{"formula": "missing O atom with H added, near the boundary of amorphous Al2O3 on amorphous In3GaZn2O8", "case": "z = 1.3 Å into amorphous In3GaZn2O8, with z = 0 at interface 1", "xc": "DFT-HSE06", "remark": "one site in one model; a metastable level; the glass itself may hold the carrier; the passivant doesn't stay bonded at the defect; this method missed its lab check", "transition level above valence band of amorphous In3GaZn2O8 (+2/+1) [eV]": 1.91}
{"formula": "one Ru atom on free-standing pristine monolayer 1H-WSe2, at 2% biaxial tension", "case": "adatom at its adsorption site, supercell with 81 sheet atoms", "xc": "r2SCAN+rVV10", "highest filled level relative to the vacuum (on the atom's side) [eV]": -4.84, "lowest empty level relative to the vacuum (on the atom's side) [eV]": -3.95}
{"formula": "reaction MoOCl4(g) + 4/3 (CH3)2NNH2(g) → Mo(s) + 4/3 CH3NCH2(g) + 2/3 N2(g) + 1/2 O2(g) + 4 HCl(g)", "xc": "rev-vdW-DF2", "remark": "this method missed its lab check, putting depositions too far uphill", "electronic reaction energy [eV]": 3.96, "reaction free energy with each gas at 1 bar (200 °C) [eV]": 0.57, "reaction free energy with each gas at 1 bar (300 °C) [eV]": -0.02, "reaction free energy with each gas at 1 bar (400 °C) [eV]": -0.62}
{"formula": "clean InN (10-10)", "case": "reaction In(CH3)3(g) → In(CH3)2* + CH3* (dissociative adsorption; In(CH3)2 goes to the N atom and CH3 to the In atom) at two bonded surface atoms (bare In and bare N), 1.61 nm² surface cell", "xc": "rev-vdW-DF2//r2SCAN+rVV10", "remark": "not checked against measurements", "adsorption energy before reaction (negative if bound) [eV]": -1.62, "reaction energy (from the separated reactants to the product) [eV]": -2.27}
{"formula": "Ruddlesden-Popper Sr4Ti3O10 with 4 Ca for Sr in 2 formula units", "case": "lowest arrangement found, stress-free, space group Aea2, the ideal Ruddlesden-Popper cell's axes a ≤ b", "xc": "DFT (LDA)", "remark": "not checked against measurements; the Ruddlesden-Popper cell can't hold tilts that may lower it; includes local shifts around the defects", "mean polar displacement of Ti along a [Å]": 0.045, "mean polar displacement of Ti along b [Å]": 0.045, "mean polar displacement of Ti along c [Å]": 0.000}
{"formula": "non-crystalline In–Ga–Zn oxide with [In]:[Ga]:[Zn] = 1:3:2", "case": "O atom (neighbours Zn at 1.97 Å (which has 4 O), Zn at 2.00 Å (4 O), Zn at 2.07 Å (4 O), In at 2.09 Å (5 O)), defect-free quenched configuration #4, spectral broadening 1 eV, measured ZnO peak used as the energy calibration standard", "xc": "r2SCAN with a full core hole", "remark": "such values missed their lab check; a learned potential made the glass", "onset of the O K-edge absorption (where the cross-section reaches 0.25 Mb) [eV]": 531.70, "centroid of the O K-edge absorption (over 528 to 548 eV) [eV]": 538.53, "peak energy of the O K-edge absorption (1st of 3 peaks) [eV]": 534.4, "peak energy of the O K-edge absorption (2nd of 3 peaks) [eV]": 537.7, "peak energy of the O K-edge absorption (3rd of 3 peaks) [eV]": 546.4}
{"formula": "the reaction (MeCp)* + O* → cyclo[C(CH2)CHCHCHCH]* + OH* on Pt(111)", "xc": "r2SCAN+rVV10//rev-vdW-DF2", "remark": "not checked against measurements", "reaction energy (each species adsorbed separately) [eV]": -0.32}
{"formula": "zinc-blende BP", "sg": "F-43m", "case": "interstitial W", "xc": "DFT-HSE06", "distance from the W atom to its nearest neighbour, B (charge +2) [Å]": 2.07, "distance from the W atom to its nearest neighbour, B (charge +1) [Å]": 2.05, "distance from the W atom to its nearest neighbour, B (charge 0) [Å]": 2.07}
{"formula": "tetragonal Al3Ta", "sg": "No. 139", "case": "D022 structure, in shear on (010) along [100], other stresses relaxed", "xc": "DFT-PBEsol", "remark": "the same calculation in r2SCAN missed its lab check", "ideal shear strength (first peak of the true stress) [GPa]": 23.4}
{"formula": "a-GaZnO (Ga:Zn = 1:5)", "case": "O atom (neighbours Ga at 1.83 Å (which has 3 O), Zn at 1.99 Å (4 O), Zn at 2.17 Å (5 O), Zn at 2.29 Å (5 O); 2.86 Å from the defect) at an O vacancy (charge +1; the missing O was bonded to 1 Ga and 3 Zn; nearest metals Ga at 1.5 Å, Zn at 1.9 Å, Zn at 2.2 Å, Zn at 2.3 Å and Zn at 3.4 Å)", "xc": "DFT-r2SCAN", "remark": "not checked against measurements; a learned potential made the glass; this form is never the stable one in HSE06", "isotropic ¹⁷O hyperfine coupling [MHz]": -35.1, "principal ¹⁷O hyperfine value (smallest in size) [MHz]": -21.2, "principal ¹⁷O hyperfine value (middle in size) [MHz]": -21.3, "principal ¹⁷O hyperfine value (largest in size) [MHz]": -63.0}
{"formula": "layered hexagonal (held flat) Al0.75Sc0.25N with Y on 16.7% of the cation sites", "case": "clamped to the wurtzite phase's (0001) plane at +1% biaxial strain, one quasi-random Al28Sc12Y8N48 cell", "xc": "HSE06 on r2SCAN+rVV10 geometries", "remark": "this method missed its lab check", "computed band gap (counting any defect levels) [eV]": 2.36}
{"formula": "Si", "case": "substitutional oxygen, spin-1/2 defect with net charge -1, off-site O in a vacancy-interstitial-type geometry", "xc": "r2SCAN + T-matrix", "remark": "not checked against measurements; leaves out scattering by the defect's spin or reorientation", "resonant phonon-scattering frequency [THz]": 2.9}
{"formula": "an intermediate of the gas-phase ligand exchange Mo(CH2CHCH2)Cp(CO)2 + AlCl3 → MoCpCl(CO)2 + Al(CH2CHCH2)Cl2", "case": "singlet, with both the old and the new bonds", "xc": "ωB97X-D3(BJ)", "entropy at 298 K and 1 bar relative to the separated reactants [J/(mol K)]": -183.2, "total Hirshfeld charge on the first reactant's atoms [e]": 0.28}
{"formula": "amorphous In-Ga oxide (In:Ga = 3:1)", "case": "O atom (neighbours In at 2.05 Å (which has 5 O), In at 2.11 Å (6 O), In at 2.15 Å (6 O)), defect-free, quenched sample 1, 1 eV broadening, energy scale calibrated to ZnO's measured peak", "xc": "r2SCAN with a full core hole", "remark": "such values missed their lab check; a learned potential made the glass", "onset of the O K-edge absorption (where the cross-section reaches 0.25 Mb) [eV]": 531.59, "centroid of the O K-edge absorption (over 528 to 548 eV) [eV]": 538.29, "peak energy of the O K-edge absorption (1st of 4 peaks) [eV]": 533.4, "peak energy of the O K-edge absorption (2nd of 4 peaks) [eV]": 537.0, "peak energy of the O K-edge absorption (3rd of 4 peaks) [eV]": 539.5, "peak energy of the O K-edge absorption (4th of 4 peaks) [eV]": 543.6}
{"formula": "wurtzite GaN", "sg": "P63mc", "case": "P on N's site next to interstitial H, charge 0, spin 1/2, about Cs symmetry, nucleus: Ga with 3 N at 1.92 to 1.94 Å, 1 H at 2.09 Å and 1 P at 2.24 Å, 2.09 Å from the atom with the most spin", "xc": "DD-PBE0 on HSE06 geometries", "remark": "this charge is never the stable one; the isotropic part lacks core polarization", "isotropic ⁶⁹Ga hyperfine coupling a [MHz]": 144, "axial ⁶⁹Ga hyperfine coupling b (A∥ = a + 2b) [MHz]": 11.5}
{"formula": "incorporated water (one molecule, as H2O or two hydroxyls) in amorphous In-Ga-Zn-O with [In]:[Ga]:[Zn] = 1:2:1", "case": "at a site beside a void where it rests at charge 0 as two hydroxyls, with O bonded to Ga at 1.88 Å, In at 2.18 Å, and O bonded to Ga at 1.90 Å, In at 2.33 Å", "xc": "DD-PBE0", "remark": "a learned potential made the glass; not checked against measurements, and a related check on crystals missed; one site in one model", "energy as two hydroxyls less that as the whole molecule [eV]": -0.68}